Calculated properties

CCSD(T)//ωB97X-D3(BJ) gives the gas-phase dissociative electron attachment e⁻ + SbH2Me → SbH2 + CH3⁻ (remark: not checked against measurements) a thermodynamic energy threshold E_thr at 0 K of 2.30 eV.